Calculated properties

Calculations on Al on Si's site next to a vacancy of C in 4H-SiC (P63mc) (4H polytype, charge -1, Cs symmetry) with RPBE at r2SCAN's lattice (remark: the ground state's spin is unsure) yield a mean distance from Al to 3 C neighbours (for the defect's Al) of 1.997 Å.